Simulation summary

compound  system  theory  electron affinity [eV]
LaPTe  thin film exposing the (010) face, thickness ≈ 8 Å, indices referred to the ordered cell, S substituted for the outermost Te  optB88-vdW  3.93